DFT results

We ran a mean-field microkinetic model on r2SCAN+rVV10//rev-vdW-DF2 (worse than guessing on published processes) on thermal ALD, film: NiSi, starting surface: NiSi(111), mixed Ni/Si termination, pulse sequence: Ni(CO)4, SiH4, H2 (doses: 10 Pa for 2 s then 100 Pa for 10 s then 100 Pa for 10 s, with 5 s purges) (remark: this model missed its lab check; growth from the precursor alone may be false; the model has no sink for the precursor's carbon, so any that stays limits growth; self-limited growth, off the film's composition, with solid SiC favoured) and found that its net Ni growth per cycle (200 °C) is 0.23 atoms/nm² and its net Si growth per cycle (200 °C) is 0.46 atoms/nm². We ran a mean-field microkinetic model on rev-vdW-DF2 (worse than guessing on published processes) on thermal ALD of NiSi2 on Si-terminated NiSi2(111) from Ni(dmap)2, then SiCl4, then H2 (doses: 10 Pa for 2 s then 100 Pa for 10 s then 100 Pa for 10 s, with 5 s purges, dmap: 1-dimethylamino-2-propoxide) (remark: this model missed its lab check; growth from the precursor alone may be false; the model has no sink for the precursor's carbon, so any that stays limits growth; some by-products' volatility is assumed; saturation is unsure, as dense layers rebuild the surface; no growth of NiSi2, with solid SiO2 favoured; that may be false, as this functional puts deposition too far uphill) and found that its net Ni growth per cycle (100 °C) is 0.00 atoms/nm², its net Si growth per cycle (100 °C) is 0.00 atoms/nm², its net Ni growth per cycle (400 °C) is 0.023 atoms/nm² and its net Si growth per cycle (400 °C) is 0.023 atoms/nm². When thermal ALD of Ni2Si on Ni-terminated δ-Ni2Si(100) (axes b < a < c) from Ni(Me-amd)2, then SiH3CH3 (doses: 10 Pa for 2 s then 100 Pa for 10 s, with 5 s purges, Me-amd: N,N'-dimethylacetamidinate) is calculated with a mean-field microkinetic model on RPBE//rev-vdW-DF2 (worse than guessing on published processes) (remark: this model missed its lab check; growth from the precursor alone may be false; the precursor already loosens a ligand as it lands; the model has no sink for the precursor's carbon, so any that stays limits growth; saturation is unsure, as dense layers rebuild the surface; unlimited, CVD-like growth from an endless supply of gas, off the film's composition, with solid C favoured), the net Ni growth per cycle (100 °C) is 1900 atoms/nm² and the net Si growth per cycle (100 °C) is 1600 atoms/nm².